{"formula": "Sn2CN4", "sg": "Aea2, no. 41", "xc": "DFT-r2SCAN", "ΔH_f [eV/atom]": 0.25}
{"formula": "MgMnAu3Sn", "sg": "R3m, no. 160", "xc": "N12", "remark": "not the ground state", "ΔH_f [eV/atom]": -0.02}